Simulation summary

Within HSEsol, monoclinic AlSi3As [Cc] is found to have a computed direct band gap of 1.62 eV, a ρ of 2.91 g/cm^3 and a ΔE vs. competing phases of 211 meV/atom.